Calculated properties

r²SCAN predicts that Ta2TiSb (P42/mmc, No. 131) has a net magnetic moment μ of 0.00 μ_B/atom.

r²SCAN gives Al2CuNi2 (C2/c, No. 15) a real dielectric function ε1(633 nm) of -5.9 and an imaginary part of the dielectric function at 633 nm of 15.

r²SCAN+rVV10 gives Au2HgSe2 (C2/m, No. 12) a Hg 5d electron count per atom (filled states) of 9.9, an occupied Hg 5d band centre relative to the VBM of -6.88 eV, an Au 5d electron count per atom (filled states) of 9.6, an occupied Au 5d band centre relative to the VBM of -3.12 eV, a Se 4p electron count per atom (filled states) of 4.6 and an occupied Se 4p band centre relative to the VBM of -3.07 eV.

r²SCAN predicts that Pd2Sr2Ge3 (Cmcm, No. 63) has a mean atomic volume of 21.5 Å³/atom.

HSE predicts that Ag2Te2O5 (Ima2, No. 46) has a theoretical energy gap of 3.11 eV.

r²SCAN predicts that ordered Sr0.5Ca0.5Ga2 (Imm2, No. 44) has an unsigned quadrupole coupling constant (QCC) of Ca of 0.789 MHz and a highest-frequency Ca NQR line of 0.169 MHz.

r²SCAN predicts that Ga2Sn2S5 (Pna21) has a conduction-band density-of-states effective mass of 1.8 m₀, a NC (300 K) of 6e+19 per cm³, an energy separation between the two lowest conduction bands of 0.00 eV, a hole effective mass mp* of 0.70 m₀, a DOS effective mass m*_DOS (holes) of 1.6 m₀ and an effective density of states in the valence band at 300 K of 5e+19 per cm³.

r²SCAN gives Sc3AgRb2F12 (R-3m, No. 166) a me* of 0.75 m₀.

r²SCAN predicts that In3CuPt12 (P4/mmm, No. 123) has a real dielectric function ε1(633 nm) of -8.3 and an imaginary part of the dielectric function at 633 nm of 32.

r²SCAN+rVV10 shifted to the HSE06 gap predicts that Ga2InSb3 (Cc, No. 9) has a theoretical absorption onset relative to the band gap of 0.09 eV, a direct absorption edge (α = 10 μm⁻¹) of 1.87 eV, a direct-transition absorption coefficient α(589 nm) of 26 per μm and an ideal solar cell efficiency η (thickness L = 0.5 μm, direct absorption) of 19.4 %.

r²SCAN+rVV10 gives Bi4Zn2Sr3 (C2/m, No. 12) a reflectivity at 450 nm of 46 %, a reflectivity at 550 nm of 45 %, a reflectivity at 633 nm of 43 % and a reflectivity at 650 nm of 42 %.

r²SCAN predicts that Y2Zn5Al3 (P-4m2) has a reflectivity at 450 nm of 57 %, a reflectivity at 550 nm of 58 %, a reflectivity at 633 nm of 57 % and a reflectivity at 650 nm of 57 %.

r²SCAN predicts that Cu7LaO12 (Im-3, No. 204) has an avg. Bader vol. (La) of 15.5 Å³, an avg. Bader vol. (Cu) of 7.9 Å³ and an avg. Bader vol. (O) of 10.2 Å³.

HSE gives orthorhombic Ca2Ge a theoretical Eg^dir of 0.74 eV and a theoretical energy gap including spin-orbit interaction of 0.74 eV.

r²SCAN gives Ca2Ga2Al5 (P4/mmm) an electric field gradient Vzz at Ga of -1.57 ×10²¹ V/m², an EFG asymmetry parameter η at the Ga site of 0.00, an unsigned quadrupole coupling constant (QCC) of Ga of 6.49 MHz and a highest-frequency Ga NQR line of 3.24 MHz.

r²SCAN predicts that GaZn3Rh2Ca2 (Cm, No. 8) has a CIELAB lightness L* of 81, a CIELAB a* of 1, a b* coordinate in CIELAB colour space of 1 and a C*ab of 1.